Simulation summary

NH$_{2}$,H-passivated AlN(10$\bar{1}$0) (1 NH$_{2}$ per outermost Al, 1 H per outermost N), recoil ejection of Al(NH2) from the surface, single 17.25 eV recoil event, entire Al(NH$_{2}$) fragment knocked perpendicularly away from the surface, initially held by 3 Al–N bonds with its Al atom 2.49 Å lower than the highest atom, lateral cell area 0.93 nm², 0 K by r2SCAN molecular dynamics → spin magnetic moment within the atom-centered spheres of the Al(NH$_{2}$) at 6.17 fs into the trajectory 0.00 μB, spin magnetic moment within the atom-centered spheres of the Al(NH$_{2}$) at 12.6 fs into the trajectory 0.00 μB, spin magnetic moment within the atom-centered spheres of the Al(NH$_{2}$) at 19.36 fs into the trajectory 0.00 μB, spin magnetic moment within the atom-centered spheres of the Al(NH$_{2}$) at 28.2 fs into the trajectory 0.00 μB, spin magnetic moment within the atom-centered spheres of the Al(NH$_{2}$) at 37.2 fs into the trajectory 0.00 μB, spin magnetic moment within the atom-centered spheres of the Al(NH$_{2}$) at 49.2 fs into the trajectory 0.14 μB